- ReGe2 (space group C2/m), relaxed using the r2SCAN functional, b the shortest axis and a the longest: HSE06 + Boltzmann transport with a constant mean free path (remark: the same calculation in r2SCAN missed its lab check; a component's sign depends on the scattering that is assumed; so anisotropic that a polycrystal's value can lie far from the mean) ordinary weak-field Hall coefficient at 295 K (negative if electron-like) (averaged over directions) -6.59 ×10⁻¹⁰ m³/C
- Ta3B4 (space group Immm), r2SCAN-optimized geometry with lattice parameters a < b < c: PBEsol + Boltzmann transport with a constant relaxation time (remark: the same calculation in r2SCAN missed its lab check on Hall coefficients for a constant mean free path; a component's sign depends on the scattering that is assumed) ordinary weak-field Hall coefficient at 295 K (negative if electron-like) (field along a) -3.15 ×10⁻¹⁰ m³/C, ordinary weak-field Hall coefficient at 295 K (negative if electron-like) (field along b) -0.365 ×10⁻¹⁰ m³/C, ordinary weak-field Hall coefficient at 295 K (negative if electron-like) (field along c) -1.44 ×10⁻¹⁰ m³/C, ordinary weak-field Hall coefficient at 295 K (negative if electron-like) (averaged over directions) -1.65 ×10⁻¹⁰ m³/C
- Pd5ZnSe (space group P4/mmm), r2SCAN-relaxed structure: PBEsol + Boltzmann transport with a constant mean free path (remark: the same calculation in r2SCAN missed its lab check; a component's sign depends on the scattering that is assumed) ordinary weak-field Hall coefficient at 295 K (negative if electron-like) (field along a) 4.68 ×10⁻¹⁰ m³/C, ordinary weak-field Hall coefficient at 295 K (negative if electron-like) (field along c) 1.61 ×10⁻¹⁰ m³/C, ordinary weak-field Hall coefficient at 295 K (negative if electron-like) (averaged over directions) 3.65 ×10⁻¹⁰ m³/C
- Zr4Al3 (space group P6/mmm), r2SCAN-relaxed structure: PBEsol + Boltzmann transport with a constant relaxation time (remark: the same calculation in r2SCAN missed its lab check on Hall coefficients for a constant mean free path; may not be converged) ordinary weak-field Hall coefficient at 295 K (negative if electron-like) (field along a) 2.07 ×10⁻¹⁰ m³/C, ordinary weak-field Hall coefficient at 295 K (negative if electron-like) (field along c) 8.19 ×10⁻¹⁰ m³/C, ordinary weak-field Hall coefficient at 295 K (negative if electron-like) (averaged over directions) 4.11 ×10⁻¹⁰ m³/C
- Nb3Ir (space group Pm-3n), r2SCAN structure: HSE06 + Boltzmann transport with a constant relaxation time (remark: the same calculation in r2SCAN missed its lab check on Hall coefficients for a constant mean free path; the mean Hall coefficient's sign depends on the scattering that is assumed) ordinary weak-field Hall coefficient at 295 K (negative if electron-like) 0.475 ×10⁻¹⁰ m³/C
- V2CAs MAX phase, r2SCAN-relaxed structure: PBEsol + Boltzmann transport with a constant relaxation time (remark: the same calculation in r2SCAN missed its lab check on Hall coefficients for a constant mean free path) ordinary weak-field Hall coefficient at 295 K (negative if electron-like) (field along a) -1.77 ×10⁻¹⁰ m³/C, ordinary weak-field Hall coefficient at 295 K (negative if electron-like) (field along c) -2.35 ×10⁻¹⁰ m³/C, ordinary weak-field Hall coefficient at 295 K (negative if electron-like) (averaged over directions) -1.97 ×10⁻¹⁰ m³/C
- D022 HfGa3 (space group I4/mmm), r2SCAN structure: r2SCAN + Boltzmann transport with a constant relaxation time (remark: this method missed its lab check on Hall coefficients for a constant mean free path; the mean Hall coefficient's sign depends on the scattering that is assumed) ordinary weak-field Hall coefficient at 295 K (negative if electron-like) (field along a) -0.575 ×10⁻¹⁰ m³/C, ordinary weak-field Hall coefficient at 295 K (negative if electron-like) (field along c) 0.572 ×10⁻¹⁰ m³/C, ordinary weak-field Hall coefficient at 295 K (negative if electron-like) (averaged over directions) -0.192 ×10⁻¹⁰ m³/C
- HfGeTe (space group P4/nmm), r2SCAN structure: LAK + Boltzmann transport with a constant relaxation time (remark: the same calculation in r2SCAN missed its lab check on Hall coefficients for a constant mean free path; so anisotropic that a polycrystal's value can lie far from the mean) ordinary weak-field Hall coefficient at 295 K (negative if electron-like) (field along a) -1.02 ×10⁻¹⁰ m³/C, ordinary weak-field Hall coefficient at 295 K (negative if electron-like) (field along c) 1.52 ×10⁻¹⁰ m³/C, ordinary weak-field Hall coefficient at 295 K (negative if electron-like) (averaged over directions) -0.172 ×10⁻¹⁰ m³/C
- YPb3 (space group Pm-3m): RPBE + Boltzmann transport with electron-phonon scattering (remark: the same calculation in r2SCAN missed its lab check on Hall coefficients for a constant mean free path; may not be converged) ordinary weak-field Hall coefficient at 295 K (negative if electron-like) 0.707 ×10⁻¹⁰ m³/C, phonon-limited Hall mobility at 295 K 2.1 cm²/(V s)
- Sc3PbC (space group Pm-3m), r2SCAN structure: r2SCAN+SOC + Boltzmann transport with a constant mean free path (remark: the same calculation in r2SCAN missed its lab check) ordinary weak-field Hall coefficient at 295 K (negative if electron-like) -4.30 ×10⁻¹⁰ m³/C
- rocksalt tantalum(IV) carbide: RPBE + Boltzmann transport with electron-phonon scattering (remark: the same calculation in r2SCAN missed its lab check on Hall coefficients for a constant mean free path; the phonons aren't converged) ordinary weak-field Hall coefficient at 295 K (negative if electron-like) -1.05 ×10⁻¹⁰ m³/C, phonon-limited Hall mobility at 295 K 5.7 cm²/(V s)
- Sc3Ni2Si3 (space group Cmcm), r2SCAN-optimized geometry with lattice parameters a < b < c: LAK + Boltzmann transport with a constant mean free path (remark: the same calculation in r2SCAN missed its lab check) ordinary weak-field Hall coefficient at 295 K (negative if electron-like) (field along a) -3.64 ×10⁻¹⁰ m³/C, ordinary weak-field Hall coefficient at 295 K (negative if electron-like) (field along b) 5.28 ×10⁻¹⁰ m³/C, ordinary weak-field Hall coefficient at 295 K (negative if electron-like) (field along c) 8.70 ×10⁻¹⁰ m³/C, ordinary weak-field Hall coefficient at 295 K (negative if electron-like) (averaged over directions) 3.45 ×10⁻¹⁰ m³/C
- La3HfBi5 (space group P6_3/mcm), r2SCAN-relaxed structure: r2SCAN+SOC + Boltzmann transport with a constant mean free path (remark: the same calculation in r2SCAN missed its lab check; without dispersion, so weakly bound layers or chains may lie too far apart; so anisotropic that a polycrystal's value can lie far from the mean) ordinary weak-field Hall coefficient at 295 K (negative if electron-like) (field along a) 5.57 ×10⁻¹⁰ m³/C, ordinary weak-field Hall coefficient at 295 K (negative if electron-like) (field along c) 26.1 ×10⁻¹⁰ m³/C, ordinary weak-field Hall coefficient at 295 K (negative if electron-like) (averaged over directions) 12.4 ×10⁻¹⁰ m³/C
- CsCl-type CaCd, r2SCAN-relaxed structure: HSE06 + Boltzmann transport with a constant relaxation time (remark: the same calculation in r2SCAN missed its lab check on Hall coefficients for a constant mean free path) ordinary weak-field Hall coefficient at 295 K (negative if electron-like) -0.159 ×10⁻¹⁰ m³/C
- Ir (iridium): RPBE + Boltzmann transport with electron-phonon scattering (remark: the same calculation in r2SCAN missed its lab check on Hall coefficients for a constant mean free path) ordinary weak-field Hall coefficient at 295 K (negative if electron-like) 0.450 ×10⁻¹⁰ m³/C, phonon-limited Hall mobility at 295 K 9.0 cm²/(V s)
- LaNi2Ge2 (space group I4/mmm), r2SCAN-relaxed structure: r2SCAN+SOC + Boltzmann transport with a constant relaxation time (remark: the same calculation in r2SCAN missed its lab check on Hall coefficients for a constant mean free path) ordinary weak-field Hall coefficient at 295 K (negative if electron-like) (field along a) 2.38 ×10⁻¹⁰ m³/C, ordinary weak-field Hall coefficient at 295 K (negative if electron-like) (field along c) -1.23 ×10⁻¹⁰ m³/C, ordinary weak-field Hall coefficient at 295 K (negative if electron-like) (averaged over directions) 1.17 ×10⁻¹⁰ m³/C